Computed values

Crystal  Symmetry  Case  Theory  Computed band gap [eV]  experimental value
Nb4SnC2P  P-6m2  (11-20) surface, 8.1 Å film  HSE06  0.00  -
Ca2HfO4 (100) surface  Pbam  5.7 Å thin film  GW (G0W0 from r2SCAN)  3.65  -
MgAgP  F-43m  -  HSE12s  0.81  -
CdZn3Se2Te2  Cm  (010) surface, 4.2 Å film  r2SCAN+D3(BJ)  2.98  -
Cd4ZnTe5  I-4  (100) surface, 5.1 Å film  LDA  1.52  Cd0.8Zn0.2Te (alloy, F-43m): optical gap 1.57 eV (300 K, transmission cut-on energy, optical transmission)
Sc4SbTe4  C2/m  -  HSE06  0.00  -
Fe3Al5  P4/mmm  -  r²SCAN  0.00  -
ordered Cu3VS2Te1.5Se0.5  Cm  -  HSE06  1.39  -